Relaxed structures from a DFT study of an O vacancy near the interface of GeO2 on Ge(001) (model 2)

They can include metastable forms and reference structures, such as a clean host or a free molecule. Learned potentials proposed many of the starting structures, and made any amorphous part.

A reaction's end (Ge124H6O64), relaxed in r2SCAN:
194
Lattice="11.3532 0 0 0 11.3532 0 -0.3471 0.6245 28.2975" pbc="T T T"
O 11.129 2.546 0.063
Ge 4.583 4.332 0.095
O 6.19 8.186 0.09
Ge 7.655 1.69 0.178
O 0.689 8.418 0.18
O 3.957 9.779 0.333
O 9.882 10.191 0.873
O 9.557 4.531 1.02
Ge 5.209 8.972 1.327
Ge 2.913 5.714 1.411
Ge 5.872 2.844 1.546
Ge 11.086 9.038 1.545
Ge 8.409 5.743 1.641
Ge 8.722 11.36 1.623
Ge 0.388 2.462 1.74
Ge 2.252 0.773 1.755
Ge 1.384 4.428 2.844
Ge 4.133 7.294 2.84
Ge 6.92 10.162 2.804
Ge 9.824 7.334 2.851
Ge 4.204 1.657 2.954
Ge 1.304 10.245 3.011
Ge 9.934 1.524 3.114
Ge 6.983 4.404 3.071
Ge 11.274 5.876 4.241
Ge 5.591 0.192 4.342
Ge 2.735 8.711 4.301
Ge 8.339 8.704 4.27
Ge 8.472 3.013 4.414
Ge 2.818 3.123 4.374
Ge 5.56 5.927 4.358
Ge 11.276 0.153 4.569
Ge 1.309 7.29 5.728
Ge 7.004 1.608 5.79
Ge 1.404 1.653 5.807
Ge 4.17 4.521 5.823
Ge 9.906 4.466 5.76
Ge 7.016 7.301 5.779
Ge 4.18 10.109 5.754
Ge 9.764 10.074 5.804
Ge 2.788 0.199 7.192
Ge 8.407 0.184 7.217
Ge -0.039 3.056 7.208
Ge 5.601 3.065 7.193
Ge 2.727 5.913 7.211
Ge 8.459 5.872 7.17
Ge 5.595 8.715 7.201
Ge 11.233 8.677 7.184
Ge 4.184 1.633 8.614
Ge 9.863 1.615 8.603
Ge 7.031 4.472 8.61
Ge 4.175 7.302 8.629
Ge 9.855 7.264 8.633
Ge 1.33 10.132 8.58
Ge 7.001 10.14 8.644
Ge 1.345 4.471 8.651
Ge 5.599 0.242 10.036
Ge 8.448 3.049 10.013
Ge 5.599 5.871 10.049
Ge 2.759 8.736 10.015
Ge 8.421 8.685 10.027
Ge -0.071 11.547 10.031
Ge 2.771 3.042 10.057
Ge -0.076 5.87 10.067
Ge 1.372 7.303 11.446
Ge 9.857 10.091 11.427
Ge 4.192 10.157 11.425
Ge 1.345 1.619 11.473
Ge 7.001 1.682 11.452
Ge 9.844 4.446 11.467
Ge 4.194 4.45 11.504
Ge 7 7.301 11.487
Ge 8.393 11.531 12.757
Ge -0.074 3.057 12.886
Ge 2.799 5.919 12.891
Ge 8.42 5.859 12.887
Ge -0.071 8.671 12.862
Ge 5.588 8.763 12.883
Ge 2.805 11.55 12.86
Ge 5.617 3.074 12.98
Ge 9.798 1.544 14.153
Ge 1.389 10.088 14.225
Ge 4.218 1.553 14.347
Ge 1.351 4.522 14.285
Ge 9.878 7.233 14.3
Ge 7.045 10.178 14.287
Ge 7.03 4.535 14.444
Ge 4.182 7.375 14.355
Ge -0.136 11.45 15.494
Ge 8.406 2.908 15.624
Ge 2.752 3.04 15.588
Ge 8.423 8.667 15.647
Ge -0.121 5.821 15.809
Ge 5.932 6.396 15.811
Ge 2.69 8.695 15.799
Ge 5.605 11.45 15.833
O 7.11 7.641 16.317
H 3.569 3.871 16.587
Ge 1.133 1.699 16.781
Ge 10.102 3.962 16.976
Ge 10.137 9.862 17.038
Ge 7.011 1.627 17.149
Ge 1.052 7.449 17.243
Ge 4.027 10.111 17.278
O 5.247 6.199 17.454
O 0.036 2.879 17.564
O 0.049 8.826 17.749
O 5.906 2.761 18.026
O 9.189 7.216 18.161
O 9.826 11.039 18.322
Ge 2.566 0.523 18.357
H 8.274 7.093 18.447
O 9.174 4.137 18.48
O 4.51 8.913 18.549
O 1.629 6.665 18.75
Ge 5.212 7.332 18.798
O 7.255 10.245 18.824
Ge 8.27 11.717 18.817
H 9.71 7.108 18.968
O 3.328 1.976 19.098
Ge 4.98 2.378 19.459
O 1.615 10.979 19.535
O 6.741 7.668 19.628
O 4.333 6.356 19.97
O 5.666 0.897 20.114
Ge 9.834 4.174 20.085
H 8.503 0.962 20.2
O 10.742 5.687 20.22
Ge 1.147 5.884 20.244
Ge 7.235 9.238 20.244
O 10.829 2.8 20.508
O 1.847 4.273 20.499
O 5.118 3.6 20.683
O 8.821 9.066 20.934
O 8.411 3.968 21.06
Ge 4.983 5.26 21.171
Ge 1.078 11.251 21.163
O 10.716 11.043 21.335
Ge 0.956 3.042 21.412
O 1.685 1.483 21.626
O 1.526 6.862 21.644
O 6.323 9.982 21.554
Ge 5.689 11.598 21.732
O 6.49 5.824 21.842
O 1.761 9.933 22.064
Ge 9.704 9.92 22.198
O 3.964 8.272 22.304
Ge 7.843 4.89 22.417
O 3.829 5.361 22.477
O 4.144 11.31 22.476
O 6.466 1.454 22.694
Ge 2.949 6.854 22.658
Ge 3.318 9.823 22.807
O 9.199 5.885 22.871
O 0.555 3.662 22.994
O 10.372 8.572 23.076
O 8.746 10.931 23.262
O 7.399 3.9 23.769
Ge 9.345 7.351 23.799
O 7.697 7.947 23.969
Ge 6.694 2.362 24.162
O 0.601 11.082 24.208
O 2.599 6.983 24.369
H 1.321 10.447 24.367
O 3.031 9.767 24.553
Ge 0.915 3.287 24.66
O 2.55 2.677 24.777
Ge 8.451 11.215 24.965
O 7.852 1.498 25.137
O 5.32 2.78 25.138
O 10.252 7.078 25.245
O 5.113 8.095 25.333
O -0.159 2.133 25.421
O 0.724 4.818 25.444
Ge 3.364 8.222 25.355
Ge 6.817 8.486 25.389
O 7.126 10.208 25.535
Ge 0.097 11.775 25.723
Ge 3.805 2.731 25.982
O 9.837 11.121 26.036
Ge 10.779 5.713 26.175
O 9.373 4.724 26.522
O 7.538 7.57 26.69
O 2.536 8.182 26.874
O 3.844 1.292 26.987
O 3.513 4.136 26.989
O 1.258 11.367 26.971
H 6.645 1.827 27.201
O 5.357 6.101 27.64
O 0.137 6.418 27.596
Ge 2.66 11.785 27.984
Ge 9.178 3.891 28.061
Ge 6.615 7.238 28.146
Ge 1.326 7.631 28.059

A reaction's end (Ge124H6O64), relaxed in r2SCAN:
194
Lattice="11.3532 0 0 0 11.3532 0 -0.3471 0.6245 28.2975" pbc="T T T"
O 11.113 2.51 0.066
Ge 4.569 4.327 0.097
O 6.189 8.17 0.107
Ge 7.634 1.664 0.181
O 0.67 8.405 0.166
O 3.976 9.785 0.315
O 9.859 10.165 0.875
O 9.541 4.498 1.023
Ge 5.199 8.964 1.332
Ge 2.9 5.705 1.411
Ge 5.854 2.826 1.542
Ge 11.07 9.015 1.537
Ge 8.397 5.714 1.641
Ge 8.706 11.338 1.627
Ge 0.375 2.439 1.741
Ge 2.244 0.752 1.751
Ge 1.37 4.41 2.839
Ge 4.116 7.279 2.841
Ge 9.811 7.308 2.845
Ge 6.907 10.142 2.813
Ge 4.191 1.638 2.955
Ge 1.289 10.221 3.002
Ge 9.92 1.5 3.116
Ge 6.966 4.377 3.069
Ge 11.256 5.851 4.24
Ge 5.573 0.171 4.346
Ge 2.712 8.688 4.302
Ge 8.323 8.673 4.268
Ge 8.451 2.985 4.415
Ge 2.802 3.102 4.37
Ge 5.54 5.899 4.352
Ge 11.262 0.124 4.565
Ge 1.286 7.265 5.731
Ge 1.389 1.628 5.799
Ge 6.987 1.58 5.797
Ge 9.885 4.439 5.756
Ge 4.152 4.494 5.825
Ge 6.995 7.265 5.769
Ge 9.747 10.044 5.8
Ge 4.159 10.083 5.752
Ge 2.766 0.173 7.189
Ge -0.06 3.026 7.197
Ge 5.579 3.033 7.201
Ge 8.427 5.835 7.166
Ge 2.707 5.886 7.209
Ge 11.203 8.646 7.19
Ge 5.576 8.678 7.186
Ge 8.388 11.5 7.217
Ge 4.166 1.593 8.621
Ge 9.847 1.584 8.594
Ge 1.318 4.441 8.642
Ge 7.009 4.435 8.622
Ge 9.808 7.233 8.63
Ge 4.159 7.274 8.622
Ge 1.304 10.11 8.574
Ge 6.98 10.09 8.634
Ge 2.744 3.011 10.047
Ge 8.432 2.999 10.016
Ge 11.224 5.829 10.045
Ge 8.375 8.64 10.048
Ge 2.745 8.72 9.995
Ge -0.096 11.522 10.034
Ge 5.576 11.524 10.027
Ge 5.582 5.851 10.055
Ge 7.001 1.584 11.431
Ge 1.322 7.29 11.374
Ge 4.184 10.095 11.446
Ge 9.821 10.066 11.423
Ge 1.326 1.595 11.478
Ge 4.169 4.416 11.486
Ge 9.809 4.411 11.473
Ge 6.955 7.265 11.538
Ge 2.694 5.883 12.809
Ge -0.071 8.669 12.822
Ge 2.804 11.526 12.846
Ge 8.373 11.46 12.817
Ge -0.107 3.023 12.893
Ge 5.599 2.973 12.9
Ge 8.388 5.809 12.915
Ge 5.526 8.694 12.975
Ge 9.79 1.507 14.18
Ge 9.933 7.211 14.241
Ge 1.389 10.078 14.203
Ge 4.214 1.533 14.34
Ge 1.319 4.517 14.27
Ge 3.966 7.292 14.349
Ge 6.988 4.359 14.376
Ge 6.995 10.134 14.373
O 6.867 7.283 15.01
Ge 2.831 3.13 15.546
Ge 0.032 11.58 15.483
Ge 8.41 2.865 15.648
Ge 5.699 6.114 15.641
Ge 8.22 8.31 15.557
Ge -0.107 5.857 15.808
Ge 2.615 8.709 15.835
Ge 5.614 11.484 15.878
H 3.691 3.994 16.482
H 9.024 9.801 16.621
Ge 1.243 1.841 16.789
Ge 10.104 4.002 16.952
Ge 7.039 1.632 17.224
O 8.446 7.714 17.231
Ge 10.392 10.236 17.212
Ge 0.96 7.528 17.305
Ge 4.024 10.128 17.264
O 5.802 6.416 17.415
O 0.069 2.957 17.548
H 7.755 7.078 17.466
O -0.098 8.841 17.881
O 5.92 2.79 18.054
Ge 2.594 0.57 18.364
O 9.184 4.246 18.449
O 4.574 8.932 18.504
O 10.013 11.385 18.491
O 1.605 6.727 18.764
Ge 5.354 7.4 18.806
Ge 8.36 0.499 18.947
O 7.468 10.309 18.922
O 3.357 2.001 19.137
Ge 5.01 2.4 19.497
O 1.574 11.039 19.498
O 4.428 6.306 19.823
O 6.78 7.749 19.76
O 5.689 0.912 20.138
Ge 9.81 4.268 20.074
H 8.487 1.135 20.325
O 10.71 5.764 20.255
Ge 1.101 5.954 20.259
Ge 7.357 9.289 20.328
O 10.789 2.875 20.497
O 1.811 4.342 20.486
O 5.148 3.618 20.72
O 8.374 4.061 21.031
Ge 5.007 5.298 21.139
O 8.903 9.062 21.07
Ge 1.083 11.314 21.147
Ge 0.925 3.103 21.391
O 10.733 11.102 21.392
O 1.682 1.552 21.585
O 1.512 6.94 21.645
O 6.404 10.044 21.608
Ge 5.735 11.639 21.769
O 6.463 5.87 21.904
O 1.8 10.008 22.034
O 3.97 8.318 22.283
Ge 9.773 9.967 22.3
Ge 7.848 4.952 22.428
O 3.799 5.411 22.389
O 4.193 11.347 22.52
Ge 2.948 6.905 22.639
O 6.499 1.521 22.708
Ge 3.337 9.869 22.809
O 9.205 5.946 22.878
O 0.541 3.691 22.989
O 10.43 8.633 23.207
O 8.783 10.991 23.323
O 7.457 3.939 23.784
Ge 9.36 7.392 23.836
O 7.716 8.004 23.993
Ge 6.719 2.419 24.183
O 0.574 11.081 24.209
O 2.631 6.992 24.358
H 1.284 10.433 24.358
O 3.013 9.778 24.547
Ge 0.925 3.307 24.647
O 2.564 2.704 24.753
Ge 8.457 11.259 25.019
O 5.331 2.846 25.14
O 7.845 1.539 25.182
O 10.226 7.074 25.299
O 5.116 8.146 25.343
O -0.135 2.147 25.418
O 0.724 4.832 25.44
Ge 3.366 8.24 25.355
Ge 6.825 8.521 25.413
O 7.137 10.241 25.587
Ge 0.106 11.791 25.73
Ge 3.808 2.75 25.971
O 9.844 11.169 26.089
Ge 10.771 5.696 26.193
O 9.37 4.694 26.526
O 7.53 7.572 26.699
O 2.523 8.177 26.865
O 3.849 1.303 26.967
O 3.487 4.138 26.994
O 1.28 11.363 26.958
H 6.617 1.793 27.213
O 5.345 6.092 27.636
O 0.139 6.386 27.618
Ge 2.675 11.791 27.974
Ge 9.163 3.859 28.06
Ge 6.607 7.221 28.149
Ge 1.317 7.622 28.054

A reaction's end (Ge124H6O64), relaxed in r2SCAN:
194
Lattice="11.3532 0 0 0 11.3532 0 -0.3471 0.6245 28.2975" pbc="T T T"
O 11.13 2.546 0.063
Ge 4.583 4.332 0.095
O 6.191 8.186 0.09
Ge 7.655 1.69 0.178
O 0.69 8.419 0.18
O 3.957 9.779 0.334
O 9.882 10.191 0.873
O 9.558 4.532 1.02
Ge 5.209 8.972 1.327
Ge 2.914 5.714 1.411
Ge 5.872 2.844 1.546
Ge 11.087 9.038 1.545
Ge 8.41 5.743 1.641
Ge 8.723 11.36 1.623
Ge 0.388 2.463 1.74
Ge 2.252 0.773 1.756
Ge 1.384 4.428 2.844
Ge 4.133 7.294 2.84
Ge 6.921 10.162 2.804
Ge 9.825 7.334 2.851
Ge 4.204 1.657 2.954
Ge 1.304 10.245 3.011
Ge 9.934 1.524 3.114
Ge 6.983 4.404 3.071
Ge 11.274 5.876 4.241
Ge 5.592 0.192 4.342
Ge 2.735 8.711 4.301
Ge 8.339 8.704 4.27
Ge 8.472 3.013 4.414
Ge 2.819 3.123 4.374
Ge 5.561 5.927 4.358
Ge 11.276 0.153 4.569
Ge 1.31 7.29 5.729
Ge 7.004 1.608 5.79
Ge 1.404 1.653 5.807
Ge 4.17 4.521 5.823
Ge 9.906 4.466 5.76
Ge 7.017 7.301 5.779
Ge 4.18 10.109 5.754
Ge 9.764 10.074 5.804
Ge 2.789 0.199 7.192
Ge 8.407 0.184 7.217
Ge -0.039 3.056 7.208
Ge 5.601 3.065 7.193
Ge 2.727 5.913 7.211
Ge 8.459 5.872 7.17
Ge 5.595 8.715 7.201
Ge 11.233 8.677 7.184
Ge 4.184 1.633 8.614
Ge 9.863 1.615 8.603
Ge 7.031 4.472 8.61
Ge 4.175 7.302 8.629
Ge 9.855 7.264 8.633
Ge 1.33 10.133 8.58
Ge 7.001 10.141 8.644
Ge 1.344 4.471 8.651
Ge 5.598 0.242 10.036
Ge 8.448 3.049 10.014
Ge 5.599 5.872 10.05
Ge 2.758 8.736 10.016
Ge 8.421 8.686 10.027
Ge -0.071 11.547 10.031
Ge 2.771 3.042 10.057
Ge -0.077 5.87 10.067
Ge 1.371 7.304 11.446
Ge 9.856 10.091 11.427
Ge 4.191 10.158 11.426
Ge 1.345 1.619 11.473
Ge 7.001 1.682 11.452
Ge 9.844 4.446 11.467
Ge 4.194 4.451 11.504
Ge 7 7.301 11.487
Ge 8.393 11.531 12.757
Ge -0.074 3.058 12.886
Ge 2.798 5.919 12.892
Ge 8.419 5.859 12.887
Ge -0.071 8.671 12.863
Ge 5.588 8.763 12.883
Ge 2.804 11.551 12.861
Ge 5.617 3.074 12.98
Ge 9.798 1.544 14.153
Ge 1.389 10.088 14.225
Ge 4.218 1.554 14.347
Ge 1.351 4.523 14.286
Ge 9.878 7.233 14.3
Ge 7.044 10.179 14.287
Ge 7.03 4.535 14.444
Ge 4.182 7.375 14.355
Ge -0.137 11.449 15.495
Ge 8.405 2.909 15.623
Ge 2.751 3.04 15.588
Ge 8.423 8.667 15.647
Ge -0.121 5.821 15.809
Ge 5.932 6.396 15.811
Ge 2.69 8.695 15.799
Ge 5.605 11.45 15.833
O 7.11 7.641 16.316
H 3.568 3.87 16.587
Ge 1.132 1.698 16.782
Ge 10.101 3.962 16.976
Ge 10.136 9.861 17.039
Ge 7.011 1.627 17.148
Ge 1.051 7.449 17.243
Ge 4.027 10.111 17.279
O 5.246 6.199 17.453
O 0.035 2.878 17.564
O 0.048 8.827 17.75
O 5.906 2.761 18.026
O 9.19 7.218 18.163
O 9.826 11.04 18.321
Ge 2.566 0.522 18.357
H 8.275 7.092 18.449
O 9.173 4.137 18.48
O 4.51 8.913 18.549
O 1.628 6.666 18.75
Ge 5.212 7.331 18.798
O 7.255 10.244 18.822
Ge 8.269 11.717 18.816
H 9.711 7.108 18.97
O 3.329 1.976 19.098
Ge 4.981 2.377 19.459
O 1.617 10.978 19.536
O 6.741 7.667 19.627
O 4.333 6.355 19.97
O 5.668 0.897 20.113
Ge 9.833 4.174 20.085
H 8.502 0.961 20.2
O 10.741 5.687 20.22
Ge 1.146 5.884 20.244
Ge 7.236 9.237 20.242
O 10.829 2.8 20.508
O 1.846 4.273 20.498
O 5.118 3.599 20.683
O 8.821 9.066 20.932
O 8.41 3.967 21.06
Ge 4.982 5.26 21.171
Ge 1.078 11.251 21.164
O 10.716 11.042 21.334
Ge 0.955 3.042 21.412
O 1.684 1.483 21.627
O 1.525 6.861 21.644
O 6.323 9.981 21.552
Ge 5.689 11.597 21.731
O 6.49 5.823 21.842
O 1.76 9.934 22.065
Ge 9.704 9.919 22.197
O 3.964 8.272 22.303
Ge 7.843 4.889 22.417
O 3.829 5.36 22.477
O 4.144 11.309 22.473
O 6.467 1.452 22.694
Ge 2.949 6.854 22.658
Ge 3.318 9.822 22.806
O 9.199 5.883 22.871
O 0.557 3.664 22.994
O 10.373 8.571 23.074
O 8.747 10.93 23.261
O 7.397 3.899 23.769
Ge 9.346 7.35 23.797
O 7.698 7.946 23.969
Ge 6.694 2.361 24.162
O 0.602 11.081 24.209
O 2.599 6.983 24.369
H 1.322 10.447 24.367
O 3.034 9.767 24.553
Ge 0.916 3.287 24.66
O 2.55 2.676 24.778
Ge 8.452 11.214 24.964
O 7.852 1.497 25.136
O 5.32 2.777 25.138
O 10.254 7.077 25.244
O 5.114 8.094 25.332
O -0.159 2.133 25.42
O 0.725 4.817 25.446
Ge 3.366 8.222 25.355
Ge 6.818 8.485 25.389
O 7.126 10.207 25.534
Ge 0.098 11.775 25.722
Ge 3.805 2.73 25.982
O 9.838 11.121 26.036
Ge 10.78 5.713 26.175
O 9.374 4.724 26.522
O 7.54 7.57 26.691
O 2.537 8.183 26.873
O 3.845 1.292 26.989
O 3.514 4.137 26.988
O 1.259 11.368 26.971
H 6.646 1.828 27.2
O 5.359 6.1 27.64
O 0.137 6.419 27.595
Ge 2.661 11.785 27.985
Ge 9.179 3.892 28.061
Ge 6.616 7.238 28.146
Ge 1.327 7.632 28.058

A reaction's end (Ge124H6O64), relaxed in r2SCAN:
194
Lattice="11.3532 0 0 0 11.3532 0 -0.3471 0.6245 28.2975" pbc="T T T"
O 11.103 2.536 0.057
Ge 4.572 4.331 0.083
O 6.187 8.188 0.099
Ge 7.63 1.686 0.165
O 0.665 8.405 0.17
O 3.954 9.783 0.319
O 9.853 10.181 0.863
O 9.531 4.518 1.024
Ge 5.191 8.972 1.325
Ge 2.9 5.702 1.416
Ge 5.849 2.839 1.538
Ge 11.061 9.031 1.531
Ge 8.387 5.734 1.644
Ge 8.696 11.355 1.609
Ge 2.232 0.769 1.747
Ge 0.363 2.456 1.733
Ge 1.357 4.422 2.838
Ge 4.111 7.291 2.835
Ge 9.798 7.331 2.846
Ge 6.892 10.165 2.796
Ge 4.177 1.657 2.95
Ge 1.276 10.239 2.999
Ge 9.905 1.517 3.104
Ge 6.954 4.397 3.068
Ge 11.245 5.871 4.233
Ge 5.561 0.189 4.335
Ge 2.704 8.704 4.291
Ge 8.302 8.701 4.256
Ge 8.441 3.004 4.407
Ge 2.785 3.117 4.368
Ge 5.53 5.921 4.354
Ge 11.243 0.143 4.56
Ge 9.872 4.462 5.75
Ge 1.276 7.285 5.72
Ge 4.144 10.106 5.742
Ge 1.368 1.648 5.796
Ge 6.97 1.604 5.784
Ge 4.132 4.518 5.816
Ge 6.982 7.301 5.768
Ge 9.717 10.07 5.793
Ge 2.749 0.193 7.179
Ge 8.368 0.183 7.215
Ge -0.076 3.052 7.197
Ge 5.559 3.057 7.182
Ge 2.687 5.905 7.206
Ge 8.42 5.869 7.155
Ge 5.556 8.711 7.19
Ge 11.181 8.665 7.165
Ge 1.26 10.137 8.546
Ge 4.143 1.626 8.604
Ge 9.823 1.623 8.599
Ge 1.304 4.46 8.649
Ge 6.986 4.473 8.587
Ge 9.818 7.247 8.627
Ge 4.132 7.302 8.616
Ge 6.957 10.136 8.637
Ge 5.547 0.233 10.032
Ge 8.401 3.063 9.998
Ge 5.555 5.864 10.031
Ge 2.668 8.729 9.964
Ge 8.39 8.684 10.008
Ge -0.109 11.558 10.025
Ge 2.728 3.028 10.054
Ge 11.225 5.842 10.074
Ge 6.96 1.696 11.424
Ge 1.315 7.295 11.426
Ge 9.818 10.1 11.411
Ge 4.064 10.159 11.365
Ge 1.3 1.623 11.494
Ge 4.147 4.445 11.489
Ge 9.792 4.423 11.498
Ge 6.969 7.293 11.452
Ge 5.45 8.726 12.741
Ge 8.345 11.543 12.725
Ge -0.103 8.684 12.845
Ge -0.135 3.017 12.942
Ge 2.727 5.897 12.869
Ge 8.39 5.882 12.903
Ge 2.75 11.55 12.887
Ge 5.578 3.073 12.961
Ge 6.83 10.198 14.071
Ge 9.747 1.461 14.231
Ge 1.275 4.551 14.313
Ge 4.155 7.33 14.286
Ge 9.856 7.286 14.315
Ge 1.355 10.053 14.258
Ge 4.186 1.572 14.353
Ge 6.998 4.52 14.424
Ge 8.177 8.702 15.365
Ge 8.405 2.943 15.629
Ge 2.691 3.044 15.582
Ge -0.192 11.323 15.612
Ge 5.874 6.355 15.769
Ge 2.771 8.688 15.757
Ge 5.612 11.467 15.806
Ge -0.123 5.935 15.885
O 7.027 7.634 16.197
H 8.63 9.777 16.373
H 3.493 3.849 16.614
Ge 1.099 1.67 16.782
Ge 10.104 4.017 16.98
Ge 7.08 1.609 17.142
Ge 1.271 7.465 17.317
Ge 4.057 10.129 17.268
O 5.245 6.209 17.435
O 0.009 2.883 17.523
Ge 10.481 9.814 17.524
O 9.443 8.379 17.86
O 5.968 2.718 18.035
O 0.646 8.998 18.005
Ge 2.587 0.554 18.363
O 9.239 4.244 18.514
O 4.576 8.929 18.511
H 9.781 7.931 18.649
O 10.034 11.171 18.565
O 1.826 6.515 18.72
Ge 5.32 7.361 18.77
O 7.355 10.363 18.85
Ge 8.399 0.451 18.862
O 3.352 2.043 19.029
Ge 5.004 2.379 19.456
O 6.836 7.73 19.588
O 1.667 11.073 19.597
O 4.455 6.4 19.973
O 5.58 0.865 20.13
Ge 9.971 4.196 20.094
H 8.497 1.135 20.225
O 10.898 5.693 20.23
Ge 7.33 9.282 20.212
Ge 1.302 5.863 20.263
O 10.999 2.813 20.424
O 2.007 4.272 20.59
O 5.195 3.615 20.654
O 8.924 9.126 20.907
O 8.618 3.907 21.146
Ge 5.109 5.281 21.143
Ge 1.168 11.289 21.242
Ge 1.053 3.05 21.44
O 10.809 11.085 21.432
O 6.412 10.004 21.539
O 1.688 6.893 21.621
O 1.793 1.507 21.726
O 6.656 5.813 21.742
Ge 5.754 11.603 21.751
O 1.887 9.953 22.08
Ge 9.761 9.946 22.224
Ge 7.955 4.878 22.423
O 4.087 8.303 22.378
O 4.005 5.396 22.492
O 6.552 1.515 22.633
Ge 3.087 6.865 22.671
O 4.294 11.307 22.653
O 9.28 5.892 22.922
Ge 3.411 9.837 22.886
O 0.537 3.666 22.992
O 10.405 8.59 23.107
O 8.763 10.937 23.269
O 7.411 3.934 23.776
Ge 9.379 7.37 23.83
O 7.723 7.949 23.987
Ge 6.721 2.381 24.137
O 0.634 11.07 24.218
O 2.673 6.951 24.373
H 1.344 10.427 24.395
O 3.035 9.746 24.614
Ge 0.913 3.3 24.657
O 2.553 2.698 24.758
Ge 8.463 11.226 24.969
O 7.858 1.508 25.132
O 5.325 2.761 25.1
O 10.264 7.11 25.295
O -0.148 2.133 25.416
O 0.712 4.826 25.446
O 5.138 8.101 25.374
Ge 3.387 8.194 25.39
Ge 6.842 8.491 25.405
O 7.144 10.214 25.546
Ge 0.11 11.777 25.719
Ge 3.815 2.735 25.956
O 9.85 11.128 26.037
Ge 10.771 5.714 26.191
O 9.358 4.727 26.52
O 7.554 7.577 26.713
O 2.539 8.132 26.896
O 3.84 1.303 26.974
O 3.527 4.143 26.962
O 1.255 11.366 26.98
H 6.619 1.827 27.187
O 5.348 6.106 27.641
O 0.132 6.383 27.628
Ge 2.662 11.795 27.976
Ge 9.154 3.888 28.054
Ge 1.31 7.615 28.074
Ge 6.607 7.239 28.151
